Computed values

reconstructed amorphous Si$_3$N$_4$ with NH$_2$ and NH, plus 5.2 HF per nm², recoil ejection of NH3 from the surface, non-covalently held NH$_3$, kicked as one body along the outward surface normal, N depth 2.21 Å from the topmost atom, 1.16 nm² cell, 0 K by r2SCAN molecular dynamics (remark: not checked against measurements; a learned potential made the glass) -> estimated final outward KE of escaped NH$_3$ following a recoil of 0.9832 eV 0.47 eV